Computed values

amorphous InGaZnO4 of low density (4.75 g/cm³), In atom (bonded to 6 O at 2.08 to 2.31 Å), defect-free, quenched sample 7 by r2SCAN with semicore states (remark: such values missed their lab check, which had only other elements; a learned potential made the glass) -> quadrupole coupling constant C_Q of ¹¹⁵In 152 MHz